First-principles data

- MoCl3* → MoCl2* + Cl* on the Mo/Si-terminated (110) surface of tetragonal MoSi2: optB88-vdW//rev-vdW-DF2 (remark: this method puts whole depositions too far uphill) Δ_rE for separately adsorbed species -0.03 eV
- surface reaction CCHCHCHCHCC(ads) + O(ads) → CCHCHCCHCC(ads) + OH(ads) on Ru(10-15): rev-vdW-DF2 (remark: not checked against measurements) Δ_rE for separately adsorbed species 0.01 eV
- the reaction N2* → 2 N* on Rh(111) precovered with 6.0 N per nm², 1.01 nm² cell: optB88-vdW//rev-vdW-DF2 (remark: not checked against measurements; the layer rearranges into a lower form than its reference; the layer has a lower arrangement that the search missed) Δ_rE for separately adsorbed species 1.33 eV
- the reaction CH3OH* → CH2OH* + H* on Si-terminated IrSi(011) (axes b < a < c): optB88-vdW//rev-vdW-DF2 (remark: not checked against measurements) Δ_rE for separately adsorbed species 0.35 eV
- β-phase Si3N4(0001) covered by 6.0 OH and 6.0 NH per nm², reaction O-H* + Ru(tmm)(CO)3 → O-Ru(CO)3(tmm·H)* (Ru(tmm)(CO)3 = tricarbonyl(trimethylenemethane)ruthenium), 1.50 nm² of surface per supercell: ωB97M-V//r2SCAN+rVV10 (remark: not checked against measurements; the slab has a lower form) reaction energy to the adsorbed products, relative to the separated reactants -0.66 eV
- amorphous TiO2 with 4.1 OH per nm², reaction O-H* + HfCp2Me2 → O-Hf(C5H5)2Me* + CH4 (HfCp2Me2 = bis(cyclopentadienyl)dimethylhafnium), 1.46 nm² cell: optB88-vdW//r2SCAN+rVV10 (remark: not checked against measurements; one patch of a glass that a learned potential made) reaction energy to the adsorbed products, relative to the separated reactants -3.32 eV, net reaction energy with reactants and products at infinite separation -3.00 eV, desorption energy of the gaseous by-product 0.32 eV
- elementary step W(CH2)(CH3)* + * → W(CH3)* + CH2* on tetragonal WSi2(112) with Si termination: rev-vdW-DF2 (remark: this method puts whole depositions too far uphill; the surface itself rearranges) Δ_rE for separately adsorbed species 0.13 eV
- Al–ligand bond cleavage in Al(CH3CH(CH2)CH3)2* yielding Al(CH3CH(CH2)CH3)* and CH3CH(CH2)CH3* on the Al/Rh-terminated RhAl(110) slab: RPBE//rev-vdW-DF2 (remark: this method puts whole depositions too far uphill) Δ_rE for separately adsorbed species -0.33 eV
- clean C54-TiSi2(001), reaction Mo(CO)6 → Mo(CO)5* + CO* (with further changes of bonds), 1.57 nm² of surface per supercell: rev-vdW-DF2//r2SCAN+rVV10 (remark: not checked against measurements; other bonds change too; the slab has a lower form) reaction energy to the adsorbed products, relative to the separated reactants -3.23 eV
- CH3N(CH2)CHCHN(CH2)CH3* ⟶ CH3N(CH2)CHCN(CH2)CH3* + H* at the Ni-terminated (100) facet of δ-phase Ni2Si (lattice constants b < a < c): rev-vdW-DF2 (remark: not checked against measurements) Δ_rE for separately adsorbed species 0.94 eV
- a-MoO3 surface (4.1 OH nm⁻²) representing the native oxide of molybdenum, reaction hexyne → C6H9* + H* (by C-H scission; hexyne = 3-hexyne), 1.46 nm² of surface per supercell: rev-vdW-DF2//r2SCAN+rVV10 (remark: not checked against measurements; one patch of a glass that a learned potential made) reaction energy to the adsorbed products, relative to the separated reactants -0.55 eV
- a-SiO2 (4.1 OH/nm²), reaction [CH3O3S]* + Hf(NMe2)4 → NMe2* + [CH3O3S]Hf(NMe2)3 (Hf(NMe2)4 = tetrakis(dimethylamido)hafnium) at a full inhibitor layer of methanesulfonic acid (bound by MeSO3H + OH* → CH3SO3* + H2O; 3.4 per nm²), 1.45 nm² of surface per supercell: r2SCAN+rVV10 (remark: not checked against measurements; one patch of a glass that a learned potential made; the slab has a lower form) reaction energy to the adsorbed products, relative to the separated reactants -1.58 eV